Simulation summary

With optB88-vdW//r²SCAN+rVV10, we obtain for tetrakis(tert-butoxo)hafnium adsorbed on a full inhibitor layer of trimethoxy(propyl)silane (bound by Si(nPr)(OMe)3 + H* → SiC5H13O2* + CH4O; 2.8 per nm²) on a-SiO2 (4.1 OH/nm²) (slab cell with a surface area of 1.45 nm²) (remark: not checked against measurements; one patch of a glass that a learned potential made; the slab has a lower form) a molecular adsorption energy (negative if bound) of -1.26 eV.
Calculations on tetrakis(tert-butoxo)hafnium adsorbed on a full inhibitor layer of 3-hexyne (bound by hexyne → C6H9* + ½ H2; 3.4 per nm²), less one molecule per cell, on pristine W(110) (slab cell with a surface area of 1.48 nm²) with optB88-vdW//r²SCAN+rVV10 (remark: not checked against measurements; its electronic state is in doubt) yield a molecular adsorption energy (negative if bound) of -1.37 eV.